DFT results

Br₂Cl₂Cs₂Pt (Pmm2, orthorhombic), (001) in-plane biaxial strain of -3% by DFT-r2SCAN -> strain energy per atom 5.616 meV atom⁻¹, mean in-plane stress σ∥ (positive = tensile) -0.787 GPa
HfS₂Se₂Sn (P3̄m1, trigonal), (0001) in-plane biaxial strain of -0.5% by r2SCAN+D3(BJ) -> strain energy per atom 0.650 meV atom⁻¹, mean in-plane stress σ∥ (positive = tensile) -0.799 GPa
TiRuAl2 (F-43m), +2.4% biaxial strain in the (001) plane, other dimensions held by DFT-r2SCAN -> strain energy per atom 16.73 meV atom⁻¹, mean in-plane stress σ∥ (positive = tensile) 7.702 GPa
K4ZnSb2 (R-3m), -1% biaxial strain in the (10-10) plane by r2SCAN+D4 -> strain energy per atom 0.875 meV atom⁻¹, mean in-plane stress σ∥ (positive = tensile) -0.337 GPa
Mg3ZnO4 (Cmmm), +2% biaxial strain in the (001) plane, other dimensions held by PET-MAD-S 1.6 (machine-learned potential) -> strain energy per atom 8.986 meV atom⁻¹, mean in-plane stress σ∥ (positive = tensile) 7.367 GPa
CaH₄KRb (I4mm, tetragonal), [001]–[100] shear strain: +1.8% by DFT-PBEsol -> strain energy per atom 0.232 meV atom⁻¹, shearing stress 0.209 GPa
La2Y2O4TeSe (Amm2), +1% biaxial strain in the (001) plane by DFT-r2SCAN -> strain energy per atom 2.357 meV atom⁻¹, mean in-plane stress σ∥ (positive = tensile) 1.853 GPa
LiNbO3-type MgO₃Ti (R3c, rhombohedral), uniaxial strain ε = +2% along [112̄0] by PET-OMat-S (machine-learned potential) -> strain energy per atom 2.898 meV atom⁻¹, σ_uniaxial (tensile > 0) 4.373 GPa